Simulation summary

| Formula | Case | Method | Remark | Result |
|---|---|---|---|---|
| Pca2_1 HfO2 (110) slab in vacuum (8 cation layers) | polar axis c, at -3% biaxial strain, bare | r²SCAN+rVV10 | not checked against measurements; it may have no barrier to the lower form; only metastable | eff. coordination no., cation layer 1 from the surface, avg. of both faces 5.4; eff. coordination no., cation layer 2 from the surface, avg. of both faces 6.7; eff. coordination no., cation layer 3 from the surface, avg. of both faces 6.9; eff. coordination no., cation layer 4 from the surface, avg. of both faces 6.8 |
| nonpolar o-phase (Pbcn) ZrO2 (100) film with 6 layers of metal ions and vacuum on both sides | indexed on a 5.0 × 5.6 × 5.2 Å cell, with 1 H2O taken up on each face per 29 Å² cell | r²SCAN+rVV10 | not checked against measurements; the Pbcn crystal isn't quite a minimum | eff. coordination no., cation layer 1 from the surface, avg. of both faces 5.5; eff. coordination no., cation layer 2 from the surface, avg. of both faces 6.0; eff. coordination no., cation layer 3 from the surface, avg. of both faces 5.9 |
| Pca2_1 Hf0.5Zr0.5O2 (011) slab in vacuum (8 cation layers) | polar axis c, Hf and Zr in alternate planes, with 4 H2O taken up on each face per 37 Å² cell | r²SCAN+rVV10 | not checked against measurements | cation layer 1 effective coordination number (layers numbered from the +P face) 6.5; cation layer 2 effective coordination number (layers numbered from the +P face) 6.8; cation layer 3 effective coordination number (layers numbered from the +P face) 6.5; cation layer 4 effective coordination number (layers numbered from the +P face) 6.5; cation layer 5 effective coordination number (layers numbered from the +P face) 6.4; cation layer 6 effective coordination number (layers numbered from the +P face) 6.6 |